DFT results

hybrid DFT (HSE06) gives a (110)-oriented film of calcium tin selenide (Ca3SnSe4) (film thickness ~12 Å, {100}-oriented with respect to the parent cubic axes) an E_vac − E_CBM of 2.4 eV.
PET-MAD-S 1.6+D3(BJ) (machine-learned potential) gives the (001) surface of Fr4RbBr5 in Immm (12.8 Å film) a specific surface energy of 0.2 J/m².
r2SCAN+SOC predicts that B substituting for C (next to 3 Ta and 3 V) in HfTaVC2 in R3m (1 in 14) (remark: doubtful: it includes the strain energy of another functional's geometry) has a ΔE_sub of 0.6 eV.
hybrid DFT (HSE06) predicts that a (001)-oriented surface of titanium zinc nitride (Ti3Zn2N) in P4132 (10.1 Å slab) has a work function of 3.7 eV.